Computed values

Task: estimate the r2SCAN ΔSCF result for a Zn atom (neighbours O at 2.04, 2.06, 2.14 and 2.25 Å; H at 1.80 Å; nearest metal Zn at 2.74 Å; 1.8 Å from the defect) at an O vacancy holding one H (charge +1; as H on metal; the missing O was bonded to 1 In and 3 Zn; nearest metals Zn at 1.9 Å, Zn at 2.0 Å, In at 2.0 Å, Zn at 2.8 Å and Zn at 3.3 Å) in InGaZnO4 in the amorphous phase (remark: not checked against measurements; a learned potential made the glass; includes a lasting rearrangement of the glass; without the cell's charged background, about 0.2 eV higher per unit of positive charge).
Answer: Zn 2p binding energy relative to the average for zinc in the defect-free film 0.57 eV

Task: estimate the DD-PBE0 on HSE06 geometries result for a vacancy of B in BN (space group F-43m) (charge -2, spin 1/2, about C3v symmetry).
Answer: total net spin on boron atoms -0.01 electrons and total net spin on nitrogen atoms 1.01 electrons